Task: estimate the HSE06 result for S$_{P}$ in AlInP$_2$ (P-4m2) (remark: a charge may not be stable; a further charge may be stable; this method missed its lab check).
Answer: most positive stable charge 1 e and lowest stable charge state -1 e

Task: estimate the DD-RSH-CAM result for Rh on Cd's site in wurtzite CdS (P63mc) (remark: a charge may not be stable).
Answer: most positive stable charge 2 e and lowest stable charge state -1 e